Calculated properties

Q: What does r2SCAN meta-GGA give for SmPdPb (space group P-62m)?
A: The electronic density of states N(E_F) with SO coupling is 0.39 per eV per atom.

Q: What does r2SCAN meta-GGA give for Li2Mg2PdCuSn2 (space group P-4m2)?
A: The electronic density of states N(E_F) with SO coupling is 0.19 per eV per atom.

Task: estimate the r2SCAN meta-GGA result for Ga5Pt3Y2 (space group No. 36).
Answer: electronic density of states N(E_F) with SO coupling 0.40 per eV per atom

Q: What does r2SCAN meta-GGA give for Mg15Sb (space group No. 187)?
A: The electronic density of states N(E_F) with SO coupling is 0.35 per eV per atom.

Q: What does r²SCAN+rVV10 give for Y6BiSb2Se3 (space group C2/m)?
A: The electronic density of states N(E_F) with SO coupling is 0.39 per eV per atom.

Q: What does r2SCAN meta-GGA give for Cu4HfNi (space group No. 216)?
A: The electronic density of states N(E_F) with SO coupling is 0.35 per eV per atom and the E_coh with spin-orbit coupling is 4.52 eV/atom.

Task: estimate the r2SCAN meta-GGA result for Ni5PdPt4 (space group No. 123).
Answer: electronic density of states N(E_F) with SO coupling 1.04 per eV per atom

Task: estimate the r2SCAN meta-GGA result for Hf2RhIr (space group Cmcm).
Answer: electronic density of states N(E_F) with SO coupling 0.32 per eV per atom and E_coh with spin-orbit coupling 6.95 eV/atom

Q: What does r2SCAN meta-GGA give for Al2HfIr3 (space group No. 123)?
A: The electronic density of states N(E_F) with SO coupling is 0.23 per eV per atom and the E_coh with spin-orbit coupling is 6.43 eV/atom.

Q: What does r²SCAN+rVV10 give for Ba2Bi4PtRh (space group No. 38)?
A: The electronic density of states N(E_F) with SO coupling is 0.38 per eV per atom.

Q: What does r2SCAN meta-GGA give for Bi2Hf3VZr3 (space group No. 189)?
A: The electronic density of states N(E_F) with SO coupling is 0.71 per eV per atom.

Q: What does r2SCAN meta-GGA give for AuBPt2 (space group No. 166)?
A: The electronic density of states N(E_F) with SO coupling is 0.22 per eV per atom.

Task: estimate the r2SCAN meta-GGA result for AlAu5Zn5 (space group No. 2).
Answer: electronic density of states N(E_F) with SO coupling 0.24 per eV per atom

Task: estimate the r2SCAN meta-GGA result for AlGa2Ir2NiV3 (space group No. 38).
Answer: electronic density of states N(E_F) with SO coupling 0.47 per eV per atom

Task: estimate the r2SCAN meta-GGA result for Cu5IrZn6 (space group No. 65).
Answer: electronic density of states N(E_F) with SO coupling 0.32 per eV per atom and E_coh with spin-orbit coupling 3.02 eV/atom

Q: What does r2SCAN meta-GGA give for Ba2Pt4CuIn3 (space group P-4m2)?
A: The electronic density of states N(E_F) with SO coupling is 0.50 per eV per atom.

Task: estimate the r2SCAN meta-GGA result for Ge13Pt4Y3 (space group No. 9).
Answer: electronic density of states N(E_F) with SO coupling 0.24 per eV per atom

Task: estimate the r²SCAN+rVV10 result for GaNiTe2 (space group No. 122).
Answer: electronic density of states N(E_F) with SO coupling 0.57 per eV per atom

Q: What does r²SCAN+rVV10 give for NpPdSe3Sr (space group No. 11)?
A: The electronic density of states N(E_F) with SO coupling is 0.14 per eV per atom.

Task: estimate the r²SCAN+rVV10 result for B2 cerium monotelluride.
Answer: electronic density of states N(E_F) with SO coupling 0.74 per eV per atom

Task: estimate the r2SCAN meta-GGA result for Hf2IrNi3Si4 (space group No. 115).
Answer: electronic density of states N(E_F) with SO coupling 0.29 per eV per atom and E_coh with spin-orbit coupling 5.88 eV/atom

Task: estimate the r2SCAN meta-GGA result for Cu3NiPt4 (space group No. 139).
Answer: electronic density of states N(E_F) with SO coupling 0.71 per eV per atom and E_coh with spin-orbit coupling 4.74 eV/atom

Q: What does r2SCAN meta-GGA give for Ti10VSb5 (space group I422)?
A: The electronic density of states N(E_F) with SO coupling is 0.80 per eV per atom.

Q: What does r2SCAN meta-GGA give for CuIr5Y6 (space group No. 71)?
A: The electronic density of states N(E_F) with SO coupling is 0.42 per eV per atom and the E_coh with spin-orbit coupling is 5.79 eV/atom.